| Crystal | Space group | System | Theory | Result |
|---|---|---|---|---|
| Ti5Ge3N | P63/mcm | neutral Ti vacancy (8-fold site), 36-atom cell, from the pure elements | GGA-PBEsol | defect formation enthalpy ΔHf 2.41 eV |
| orthorhombic Cd4ZnS5(100) slab | No. 44 | film 8.1 angstroms in thickness | HSEsol | computed smallest direct gap 2.695 eV |